GGA-PBEsol gives a rhenium-for-carbon substitution in 4H-silicon carbide (polytype 4H, site C(k), defect charge +3, Re off-site after relaxation) (remark: from a small supercell, whose images affect the defect strongly) an interatomic distance between Re and the closest of the carbon atoms neighboring it or its unrelaxed position of 2.23 Å, a k_stretch(Re–C) for the C closest to Re among those adjacent to it or to its initial site of 8.2 eV/Å², a Re–Si distance for the 2 nearest Si atoms among the neighbors of Re and of its initial site of 2.29 Å, a longitudinal force constant between Re and each of the 2 nearest Si atoms neighboring it or its starting site of 14.4 eV/Å², a Re–Si distance for the 3rd nearest Si atom among the neighbors of Re and of its initial site of 2.32 Å and a radial force constant for the 3rd shortest Re–Si contact (counting Si atoms neighbouring Re or its unrelaxed site) of 13.4 eV/Å².

PBEsol on r²SCAN geometries predicts that Ti migration by the vacancy mechanism in Ag [Fm-3m] (on Ag's site, paired with a vacancy of Ag) (remark: the same calculation in r2SCAN missed its lab check on differences between solutes) has a diffusion activation energy at the equilibrium vacancy concentration of 1.99 eV and an extrinsic diffusion activation energy (fixed vacancy concentration) of 1.00 eV.

r²SCAN predicts that interstitial C at the coincidence interface of Pnma NiSi(010) with Ta-terminated WC-type TaN(0001) (one solute atom per 1.42 nm², matched at 5:19 surface cells, rotated by 7.4°, TaN strained by 3.5% and -3%) (remark: this method missed its lab check; an idealized interface, with no sites tried inside the TaN; the host has moments that may be an artifact; the conductor would break within itself first) has a Δ(2γ_int) per solute atom in the Rice-Wang model, solute on the NiSi fracture surface (negative = embrittling) of -0.08 eV.

RPBE predicts that diffusion of the pair of substitutional Mn and a vacancy on Al sites along the Σ5 (310)[001] symmetric tilt grain boundary in CsCl-type IrAl (remark: not checked against measurements) has an E_m along [001] of 1.10 eV.

r²SCAN molecular dynamics gives the W primary knock-on atom (PKA) in tungsten disulfide (2H polytype, 6-fold S-coordinated, 150-atom supercell at 0 K, r2SCAN+rVV10 lattice constants, recoil ~3° off a bond axis, pointing away from that neighbour, 42° from the nearest bond direction, 47° from the c axis, impact parameter 1.3 Å to the S atom 3.8 Å ahead, single trajectory at a 20.6 eV recoil) a kinetic energy of the primary knock-on atom at 93.05 fs of 2.22 eV, a kinetic energy of the primary knock-on atom at 142.19 fs of 0.97 eV, a kinetic energy of the primary knock-on atom at 209.08 fs of 0.21 eV, a kinetic energy of the primary knock-on atom at 316.09 fs of 0.78 eV, a kinetic energy of the primary knock-on atom at 470.03 fs of 0.01 eV and a kinetic energy of the primary knock-on atom at 708.54 fs of 0.20 eV.

HSE gives a magnesium-for-aluminum substitution complexed with a germanium-for-aluminum substitution in corundum (alumina) (minimum-energy configuration at every charge state) (remark: not checked against measurements) a lowest principal value of the force dipole tensor at defect charge q = 0 (positive when it dilates the crystal) of 7.5 eV, a second-largest principal component of the elastic dipole tensor for charge state 0 (positive if the defect expands the lattice) of 9.0 eV and a highest principal component of the elastic dipole tensor, P_max (charge state 0, positive for expansion of the host) of 9.0 eV.

ωB97M-V//ωB97X-D3(BJ) gives the product complex of the gas-phase protolysis Ir(CH2CHCHCH2)Cp + CH3OH → Ir(CH2CHCHCH2)(CH3O) + CpH (2S+1 = 1) (remark: not checked against measurements) an enthalpy at 298 K with respect to the infinitely separated reactants of 86.9 kJ mol⁻¹.

harmonic transition-state theory on r²SCAN+rVV10//rev-vdW-DF2 gives MoO(OH)Cl2* + H* → MoOCl2* + H2O* on Si-terminated Mo5Si3(110) (remark: the same calculation in rev-vdW-DF2 missed its lab check on barriers; a bond is so stretched that an adsorbate may be little more than its pieces; close to its periodic image, so may depend on the cell's size; the barrier may be far too high, as the path may not begin at the reactant's lowest pose; only an estimate, as no saddle converged) a base-10 logarithm of the per-site forward rate constant in s⁻¹ at 200 °C and unit coverages of -8.6, a base-10 logarithm of the per-site forward rate constant in s⁻¹ at 300 °C and unit coverages of -4.8 and a base-10 logarithm of the per-site forward rate constant in s⁻¹ at 400 °C and unit coverages of -2.2.

HSE gives N replacing O, plus added H, near the interface of an amorphous HfO2 layer on amorphous In3GaZn2O8 (2.6 Å from interface 1 on the amorphous In3GaZn2O8 side) (remark: one site in one model; not checked against measurements) a binding energy (positive if bound) relative to interstitial H 6.3 Å into the amorphous In3GaZn2O8, Fermi level at the CBM of amorphous In3GaZn2O8 of 0.68 eV.

B3LYP-D4/C-PCM predicts that the aqueous reaction of H3PO4 with Si(NH2)2(OH)–NHSiH3 (a molecular model of silicon nitride) to cleave the Si–N linkage (2 additional explicit water molecules, 1 M etchant, associative mechanism) (remark: this method missed its lab check; probably overstates the barrier, as another protonated group would leave first; another path, with a much lower barrier, may be taken instead; ωB97M-V's Si-N barriers are far below those from measured etch rates) has a free-energy increase ΔG at 25 °C between the two states identified by ωB97M-V as setting the barrier of 58.7 kJ mol⁻¹.

r²SCAN with semicore states predicts that an O atom (bonded to 4 In at 2.11 to 2.18 Å) (the lower in coupling of 2 such) in amorphous In-Ga oxide (In:Ga = 2:1) (defect-free, quenched sample 5) (remark: such values missed their lab check; a learned potential made the glass) has a ¹⁷O QCC (C_Q) of 1.97 MHz.

RPBE//rev-vdW-DF2 predicts that the dissociation of CH3CHCH2* into CH3CHCH* and H* on the Si-terminated CoSi2(111) surface precovered with 16.1 Si atoms/nm² (in-plane cell area 1.12 nm²) (remark: the barrier may be too high, as the path starts above the reactants' lowest state) has a reaction barrier measured from the adsorbed reactant of 1.52 eV, an E_a,rev (from separately adsorbed products) of 1.39 eV, an apparent activation barrier, referenced to the gas-phase reactant of 1.03 eV and a coverage-induced shift of the transition-state energy from its clean-surface value, both relative to the gas phase of 0.13 eV.

optB88-vdW//rev-vdW-DF2 predicts that Sc(N(CH3)2)3 adsorbed on Al/Sc-terminated Al3Sc(111) precovered with 15.3 Al per nm² (in-plane cell area 2.03 nm²) (remark: the same calculation in rev-vdW-DF2 missed its lab check on clean surfaces; the surface itself rearranges; an adsorbed state may be short-lived) has an adsorption energy E_ads (negative = bound) of -4.89 eV and an E_ads − E_ads(clean surface), positive if weaker of -1.96 eV.

transition-state theory with Eckart tunneling on ωB97M-V//ωB97X-D3(BJ) gives the gas-phase protolysis MoH2(EtCp)2 + HCl → MoH(EtCp)2Cl + H2 (remark: this method missed its lab check on rates) a log10 of the bimolecular rate constant in cm³/(molecule·s) at 100 °C (high-pressure limit) of -28.2, a log10 of the bimolecular rate constant in cm³/(molecule·s) at 200 °C (high-pressure limit) of -25.0, a log10 of the bimolecular rate constant in cm³/(molecule·s) at 300 °C (high-pressure limit) of -22.9 and a log10 of the bimolecular rate constant in cm³/(molecule·s) at 400 °C (high-pressure limit) of -21.4.

HSE06 on r²SCAN geometries predicts that an O atom (bonded to 3 In and 1 Ga; 3.48 Å from the defect) at interstitial H (charge -1; as a hydroxyl; nearest metals Ga at 2.4 Å, Zn at 2.5 Å, In at 2.6 Å, In at 2.8 Å and In at 2.9 Å) in amorphous mixed oxide of indium, gallium and zinc in the atomic proportions 3:1:1 (remark: such values missed their lab check; a learned potential made the glass; it may ionize in a larger cell; metals trap two of the electrons, and in HSE06 such forms are almost never as stable as charge +1; includes a lasting rearrangement of the glass; the sign means little, as η is near 1) has a ¹⁷O QCC (C_Q) of -1.70 MHz.

r²SCAN molecular dynamics predicts that the recoil ejection of GeCl from the surface of initially bare Ge(100), with buckled dimers (p(2×2)), then modified (added Cl: 6.3 per nm²) (kick along the outward normal to the group GeCl as a whole, which has 3 Ge-Ge bonds to the surface and whose Ge lies 2.03 Å below the highest atom, 1.28 nm² cell at 0 K) (remark: this method missed its lab check on differences between elements' cohesive energies; the threshold for a recoil of one of its atoms alone could be quite different) has a minimum recoil energy for ejection of 6.34 eV and a threshold recoil energy / frozen-atom removal energy of 1.32.

r²SCAN+rVV10 on rescaled rev-vdW-DF2 geometries predicts that subsurface C_i in Al3Ta(110) (Al termination) (1.4 × 10¹⁴ C atoms/cm², most stable position in the 2.15–5 Å depth range) (remark: the same calculation in rev-vdW-DF2 missed its lab check on pure metals) has an absorption energy E_abs (C from gaseous CH4 minus 2 H2, negative values exothermic) of 2.59 eV and a ΔE vs. C(ads) of -0.35 eV.

r²SCAN gives RuSi [Pm-3m] (in compression along [110], other stresses relaxed) (remark: run without spin, though a magnetic state lies lower at the highest stress; past the first instability in r2SCAN) a min. phonon freq. (10% compressive strain, small-supercell q-points, excl. Γ acoustic modes, imaginary if < 0) of -3.25 THz and a min. phonon freq. (12% compressive strain, small-supercell q-points, excl. Γ acoustic modes, imaginary if < 0) of -4.46 THz.

r²SCAN gives a tellurium-for-oxygen substitution in c-indium oxide (spin state with total moment 1 μB for defect charge +5 and 0 μB for defect charge +4) (remark: one charge is never the lowest (negative U); it has rearranged away from the named sites; an unsure charge correction; one charge would lose its carrier to a band; the host also self-traps holes; such barriers missed their lab check, and real ones can be far lower) a height of the crossing point above the initial-state minimum in the configuration coordinate diagram, hole capture at q = +4 of 0.26 eV and a non-radiative hole-capture barrier by Marcus theory, starting from charge state +4 of 0.26 eV.

a mean-field microkinetic model on RPBE//rev-vdW-DF2 (worse than guessing on published processes) predicts that thermal ALD of Ni on Ni(111) from Ni(tmeda)Cl2, then B2H6 (doses: 10 Pa for 2 s then 100 Pa for 10 s, with 5 s purges, tmeda: tetramethylethylenediamine) (remark: this model missed its lab check; the model has no sink for the precursor's carbon, so any that stays limits growth; the precursor may be bound too weakly, as this method favours another spin; saturation is unsure, as dense layers rebuild the surface; no growth of Ni, with solid B favoured; that may be false, as this functional puts deposition too far uphill) has a net number of Ni atoms deposited per unit area per cycle at 100 °C of 0.00 atoms/nm² and a net number of Ni atoms deposited per unit area per cycle at 200 °C of 0.00 atoms/nm².

HSE predicts that C on N's site next to Hf on Al's site in wurtzite AlN [P63mc] (charge +1, spin 1/2, about C3v symmetry, nucleus: Al with 4 N at 1.89 Å, 4.26 Å from the atom with the most spin, mean of 6 alike) (remark: the isotropic part lacks core polarization) has an isotropic ²⁷Al HFCC of -0.06 MHz and a ²⁷Al anisotropic hyperfine constant b (A∥ = a + 2b) of 0.56 MHz.

rev-vdW-DF2 predicts that an ordered monolayer of the thiol C18H38S (R-SH → RS* + ½ H2, R = octadecyl) on clean β-Mo2N(001) slab (1-molecule cell, 5.54 molecules/nm²) (remark: this kind of calculation missed its lab check; r2SCAN+rVV10's magnetism here may be an artefact) has a SAM thickness (uncoated surface's top atom to molecules' top atom, H atoms excluded) of 23.0 Å.

RPBE on r²SCAN geometries predicts that V interstitial in a-Ni50Zr50 (geometry-optimized from the largest cavities, site average) (remark: the same calculation in r2SCAN missed its lab check; a learned potential made the glass; single hops understate the barrier to diffusion) has a lowest single-hop migration barrier of 0.82 eV.

rev-vdW-DF2 gives CH2CHCH2-precovered (5.2 nm⁻²), Si-terminated NiSi2(111) with adsorbed Si3H8 (in-plane cell area 1.15 nm²) (remark: the surface itself rearranges; the layer has a lower arrangement that the search missed; the search may have missed a lower arrangement of the layer) a longest intra-adsorbate Si-H bond length of 1.50 Å and a r(Si–Si) within the adsorbate of 2.35 Å.

DD-PBE0 on HSE06 geometries predicts that a niobium-for-zirconium substitution complexed with a nitrogen-for-oxygen substitution in monoclinic zirconia [P21/c] (charge -1, spin 1/2, on the O site with 4 Zr at a mean 2.21 Å, about C1 symmetry, nucleus: Zr with 7 O at 2.05 to 2.28 Å, 3.43 Å from the atom with the most spin) (remark: not checked against measurements) has a ⁹¹Zr nuclear quadrupole coupling constant (NQCC) of -21.2 MHz.

optB86b-vdW on r²SCAN geometries predicts that rhodium diffusing by the vacancy mechanism in zirconium nitride [Fm-3m] (N-site species + V_N pair, chemical-potential range cut off by elemental precipitation or spontaneous vacancies, stability against other compounds not imposed) (remark: the same calculation in r2SCAN missed its lab check; diffusion in real samples may be far faster) has a Zr-rich activation energy for diffusion via equilibrium vacancies of 3.30 eV and a N-rich activation energy for diffusion via equilibrium vacancies of 6.12 eV.

ωB97M-V//r²SCAN+rVV10 predicts that HBr adsorbed on fluorinated rutile GeO2(110), with 5.6 terminal F and 5.6 bridging F per nm² (coverage 0.93 per nm², intact) (remark: not checked against measurements; depends on the slab's thickness) has an adsorption energy (negative if bound) of -0.26 eV.

PBE0-D3(BJ)/SMD//B3LYP-D4 gives the aqueous cleavage of the Ti-O bond of TiF3-OSi(OH)3 (a cluster model of a silicate of Ti) by OH⁻ (3 further explicit waters, etchant at 1 mol/L, hydrolysis) (remark: this method missed its lab check; the change with temperature is unreliable; the metal has fewer neighbors than in many solids, so may react far more easily than its film; the metal may hold too few waters; ωB97M-V's barriers on metals are below measured ones; forms with a further bridge, which can be much lower, were left out) a log10 of the per-bond transition state theory rate in s⁻¹ at 80 °C in 1 M etchant of 9.1.

HSE06 + transition-state theory with a kT/h prefactor predicts that a Ga dangling bond back-bonded to three N atoms near the HfO2/GaN(0001) interface (0.7 Å into the GaN from interface 1, the Ga face, (0001), of GaN against HfO2, total charge 0, reaction: Ga-H + H′2 → Ga-H′ + HH′) (remark: one path at one site in one model; not checked against measurements) has a log₁₀ of the forward reaction rate (s⁻¹) including zero-point energy at 125 °C of -5.2, a log₁₀ of the forward reaction rate (s⁻¹) including zero-point energy at 400 °C of 2.4, a common logarithm of the zero-point-corrected back-reaction rate in s⁻¹ at 125 °C of -5.2 and a common logarithm of the zero-point-corrected back-reaction rate in s⁻¹ at 400 °C of 2.4.

ωB97M-V//ωB97X-D3(BJ) predicts that the gas-phase dissociation Hf(CF3)(NMe2)3 → Hf(CF3)(NMe2)2 + NMe2 (remark: not checked against measurements) has a BDE(0 K) of 4.37 eV.

rev-vdW-DF2 predicts that Si2H6 on Si-precovered (13.7 nm⁻²), Si-terminated NbSi2(10-12) (in-plane cell area 1.53 nm²) (remark: this method missed its lab check on clean surfaces; the layer has a lower arrangement that the search missed) has an adsorption energy E_ads (negative = bound) of -0.45 eV.

r²SCAN predicts that an O atom (bonded to 4 Zn; 3.13 Å from the defect) at an O vacancy (charge 0; the missing O was bonded to 1 In and 3 Zn; nearest metals Zn at 1.3 Å, Zn at 1.5 Å, Zn at 2.1 Å, In at 2.6 Å and In at 3.4 Å) in amorphous In-Zn oxide (In:Zn = 1:5) (remark: such values missed their lab check; a learned potential made the glass; includes a lasting rearrangement of the glass) has a ¹⁷O QCC (C_Q) of -3.60 MHz and a quadrupole asymmetry parameter η of 0.80.